Simulation summary

We ran rev-vdW-DF2 on N2H4 adsorbed on Ru(0001) precovered with 5.9 NH per nm² (1.02 nm² cell) and found that its minimum bond length from adsorbed-species nitrogen to surface ruthenium is 2.20 Å, its N-H bond length of the adsorbed species is 1.03 Å and its r(N–N) within the adsorbate is 1.47 Å.